Formula; Case; Theory; Remark; Result
CH2CN adsorbed on the Cu(111) surface; -; rev-vdW-DF2; this method missed its lab check; formation energy referenced to gas-phase CH4, NH3 and H2 3.69 eV
atomic N adsorbed on N-terminated ε-TaN(10-11); -; RPBE//rev-vdW-DF2; the same calculation in rev-vdW-DF2 missed its lab check; formation energy relative to NH3(g) and H2(g) -0.42 eV
CH2C adsorbed on the Ru(10-15) surface; -; optB88-vdW//rev-vdW-DF2; the same calculation in rev-vdW-DF2 missed its lab check; formation energy relative to CH4(g) and H2(g) 1.27 eV
N dopant at the O site of amorphous Ga-Zn-O with cation ratio Ga:Zn = 5:1; site: O, original coordination: 2 Ga (1.80, 1.83 Å) + 1 Zn (2.03 Å), Fermi level: CBM, reference states: ½N2 and ½O2; DD-PBE0; "a learned potential made the glass; not checked against measurements, and a related check on crystals missed; a single hole may be bound too weakly; one site in one model"; formation energy in charge state 0 4.93 eV
H adatom on the Rh(111) surface with an initial CO areal density of 9.9 nm⁻²; slab cell with a surface area of 1.01 nm²; rev-vdW-DF2; this method missed its lab check on clean surfaces; "ΔEf (vs. H2(g)) -0.28 eV; adsorption energy relative to that on the clean surface (positive = destabilized) 0.24 eV"
single Cl-for-O substitution in an amorphous InGaZnO4 model obtained by cooling at 270 K ps⁻¹; host O site with Ga/Zn/In/In neighbours originally at 1.83/2.02/2.14/2.21 Å, EF at CB minimum, w.r.t. ½Cl2 and ½O2; r²SCAN; "a learned potential made the glass; not checked against measurements; one site in one model"; formation energy in charge state +1 2.58 eV
N dopant at the O site of amorphous In-Ga-O with cation ratio In:Ga = 2:1; threefold O site in the pristine host with Ga at 1.85 Å and In at 2.07 and 2.11 Å, EF = EC, ½N2 and ½O2 as references; HSE06 (relaxed in HSE06); "a learned potential made the glass; not checked against measurements, and a related check on crystals missed; one site in one model; may include the glass's own relaxation"; "formation energy in charge state +1 5.96 eV; formation energy in charge state 0 4.73 eV; formation energy in charge state -1 4.14 eV"
near-interface O vacancy in Al2O3/Ge(001); 3.5 Å into the amorphous Al2O3 from interface 1, the upper (001) face of Ge against Al2O3, at a site bonded to 3 Al, Fermi level at the VBM of Ge, against O2 molecules; HISS; "one site in one model; includes a wider rearrangement of the stack; not converged with the cell's size; a lower structure may be missing; not checked against measurements"; defect formation energy in charge state +2 3.08 eV